{"compound": "(22-41) twin boundary in WC-type WC", "method": "r2SCAN meta-GGA", "minimum C-C internuclear distance [Å]": 2.46, "shortest carbon-tungsten distance [Å]": 2.02, "minimum W-W internuclear distance [Å]": 2.67}